Simulation summary

Within MACE-MPA-0 (machine-learned potential), Co3Nb3GeSi2 (space group P-6) is found to have a bulk modulus of 207 GPa.